| crystal | space group | functional | remark | maximum zone-center phonon frequency (no LO-TO splitting) [cm⁻¹] |
|---|---|---|---|---|
| Hf2CuAl | No. 47 | BEEF-vdW | without LO-TO splitting | 305 |